First-principles data

r²SCAN + spin-orbit coupling predicts that AgCNH2S2 (space group I-42d) has a valence-band spin splitting of 18 meV and a CB spin splitting of 0.00 meV.
r²SCAN + spin-orbit coupling gives CaCdF4 (space group P4/mmm, #123) a valence-band spin splitting of 0.00 meV, a valence-band linear Rashba/Dresselhaus spin-splitting coefficient of 0.00 eV Å, a CB spin splitting of 0.00 meV and a k-linear conduction-band spin-splitting coefficient of 0.00 eV Å.
r²SCAN + spin-orbit coupling gives BiBr6InTl2 (space group R3, #146) a valence-band spin splitting of 29 meV, a valence-band linear Rashba/Dresselhaus spin-splitting coefficient of 0.48 eV Å, a CB spin splitting of 220 meV and a k-linear conduction-band spin-splitting coefficient of 1.3 eV Å.
r²SCAN + spin-orbit coupling predicts that Ca2O16Zr7 (space group R-3, #148) has a valence-band spin splitting of 0.00 meV, a valence-band linear Rashba/Dresselhaus spin-splitting coefficient of 0.00 eV Å, a CB spin splitting of 0.00 meV and a k-linear conduction-band spin-splitting coefficient of 0.00 eV Å.
r²SCAN + spin-orbit coupling gives BeK2MgP2 (space group Ibam, #72) a valence-band spin splitting of 0.00 meV, a valence-band linear Rashba/Dresselhaus spin-splitting coefficient of 0.00 eV Å, a CB spin splitting of 0.00 meV and a k-linear conduction-band spin-splitting coefficient of 0.00 eV Å.
r²SCAN + spin-orbit coupling predicts that F9Hg2MgTl3 (space group P-3m1, #164) has a valence-band spin splitting of 0.00 meV, a valence-band linear Rashba/Dresselhaus spin-splitting coefficient of 0.00 eV Å, a CB spin splitting of 0.00 meV and a k-linear conduction-band spin-splitting coefficient of 0.00 eV Å.
r²SCAN + spin-orbit coupling gives Au2BrClRb4 (space group P2/m, #10) a valence-band spin splitting of 0.00 meV, a valence-band linear Rashba/Dresselhaus spin-splitting coefficient of 0.00 eV Å, a CB spin splitting of 0.00 meV and a k-linear conduction-band spin-splitting coefficient of 0.00 eV Å.
r²SCAN + spin-orbit coupling gives AgF6TiTl (space group P3, #143) a valence-band spin splitting of 21 meV and a CB spin splitting of 0.00 meV.
r²SCAN + spin-orbit coupling predicts that Br2Cs3F6Sb (space group C2/m, #12) has a valence-band spin splitting of 0.00 meV, a valence-band linear Rashba/Dresselhaus spin-splitting coefficient of 0.00 eV Å, a CB spin splitting of 0.00 meV and a k-linear conduction-band spin-splitting coefficient of 0.00 eV Å.
r²SCAN + spin-orbit coupling gives Cs3(NH3)4H3 (space group I-43d) a valence-band spin splitting of 0.00 meV and a CB spin splitting of 0.00 meV.
r²SCAN + spin-orbit coupling predicts that F8H2SbTl (space group C2/m, #12) has a valence-band spin splitting of 0.00 meV, a valence-band linear Rashba/Dresselhaus spin-splitting coefficient of 0.00 eV Å, a CB spin splitting of 0.00 meV and a k-linear conduction-band spin-splitting coefficient of 0.00 eV Å.
r²SCAN + spin-orbit coupling gives argyrodite-type Ag7S6Ta (space group Pc, #7) a valence-band spin splitting of 12 meV and a CB spin splitting of 0.00 meV.
r²SCAN + spin-orbit coupling gives HfRb3S3 (space group C2/m, #12) a valence-band spin splitting of 0.00 meV, a valence-band linear Rashba/Dresselhaus spin-splitting coefficient of 0.00 eV Å, a CB spin splitting of 0.00 meV and a k-linear conduction-band spin-splitting coefficient of 0.00 eV Å.
r²SCAN + spin-orbit coupling predicts that C32H16Cl2GeN8 (space group P-1, #2) has a valence-band spin splitting of 0.00 meV, a valence-band linear Rashba/Dresselhaus spin-splitting coefficient of 0.00 eV Å, a CB spin splitting of 0.00 meV and a k-linear conduction-band spin-splitting coefficient of 0.00 eV Å.
r²SCAN + spin-orbit coupling gives CaO11P2Ta2 (space group C2/c, #15) a valence-band spin splitting of 0.00 meV, a valence-band linear Rashba/Dresselhaus spin-splitting coefficient of 0.00 eV Å, a CB spin splitting of 0.00 meV and a k-linear conduction-band spin-splitting coefficient of 0.00 eV Å.
r²SCAN + spin-orbit coupling gives C12H14O2S (space group P21, #4) a valence-band spin splitting of 0.00 meV and a CB spin splitting of 0.00 meV.
r²SCAN + spin-orbit coupling gives Na3Sb2ScSe6 (space group C2/m, #12) a valence-band spin splitting of 0.00 meV, a valence-band linear Rashba/Dresselhaus spin-splitting coefficient of 0.00 eV Å, a CB spin splitting of 0.00 meV and a k-linear conduction-band spin-splitting coefficient of 0.00 eV Å.
r²SCAN + spin-orbit coupling gives AcAsCuH (space group P3m1, #156) a valence-band spin splitting of 0.00 meV, a CB spin splitting of 2 meV and a k-linear conduction-band spin-splitting coefficient of 0.23 eV Å.
r²SCAN + spin-orbit coupling gives Pd2Se3 (space group Cmcm, #63) a valence-band spin splitting of 0.00 meV, a valence-band linear Rashba/Dresselhaus spin-splitting coefficient of 0.00 eV Å, a CB spin splitting of 0.00 meV and a k-linear conduction-band spin-splitting coefficient of 0.00 eV Å.
r²SCAN + spin-orbit coupling gives ClMoO4Sc (space group P4/nmm, #129) a valence-band spin splitting of 0.00 meV, a valence-band linear Rashba/Dresselhaus spin-splitting coefficient of 0.00 eV Å, a CB spin splitting of 0.00 meV and a k-linear conduction-band spin-splitting coefficient of 0.00 eV Å.
r²SCAN + spin-orbit coupling gives C12H9AgN4O3 (space group P-1) a valence-band spin splitting of 0.00 meV, a valence-band linear Rashba/Dresselhaus spin-splitting coefficient of 0.00 eV Å, a CB spin splitting of 0.00 meV and a k-linear conduction-band spin-splitting coefficient of 0.00 eV Å.
r²SCAN + spin-orbit coupling gives Cl12Cs4Ge3Sn (space group Im-3m, #229) a valence-band spin splitting of 0.00 meV, a valence-band linear Rashba/Dresselhaus spin-splitting coefficient of 0.00 eV Å, a split-off gap in the conduction band of 0.27 eV, a CB spin splitting of 0.00 meV and a k-linear conduction-band spin-splitting coefficient of 0.00 eV Å.
r²SCAN + spin-orbit coupling gives C3S8 (space group P-1, #2) a valence-band spin splitting of 0.00 meV, a valence-band linear Rashba/Dresselhaus spin-splitting coefficient of 0.00 eV Å, a CB spin splitting of 0.00 meV and a k-linear conduction-band spin-splitting coefficient of 0.00 eV Å.
r²SCAN + spin-orbit coupling gives AuGeP (space group C2, #5) a valence-band spin splitting of 93 meV and a CB spin splitting of 80 meV.